DFT results

PBEsol predicts that the band of the Si-O stretch of OH bonded to Si (mixed with the motion of the slab's own bonds; one mode per cell) at the reacting site after the step O-H* + O-Hf(NEtMe)3* → (O)2Hf(NEtMe)2* + HNEtMe (earlier: Hf(NEtMe)4 binds at O-H and loses NEtMe as HNEtMe) on amorphous SiO2 with 4.1 OH per nm² (1.5 nm² cell) (remark: not checked against measurements; one small patch, and a learned potential made the glass; the product may have lower forms; less sure, as it couples to atoms that were held) has an IR band intensity per simulation cell (electric field along the surface normal) of 8.1 km/mol. PBEsol predicts that the band of the wag of AsH2 bonded to Si (one mode per cell) at the reacting site after the step AsH3(g) → AsH2* + H* (at the two atoms of one dimer (bare Si and bare Sn)) on bare Si(001)-2×1 (A$_{cell}$ = 2.4 nm²) (remark: not checked against measurements; the product may have lower forms) has an IR band intensity per simulation cell (electric field along the surface normal) of 3.9 km/mol.